First-principles data

formula & space group & theory & electronic DOS in a window of about ±0.4 eV centered on the Fermi energy [states/eV per atom] \\
\hline
ordered Zr$_{0.5}$Ti$_{0.5}$N & C2/m & LDA & 0.387 \\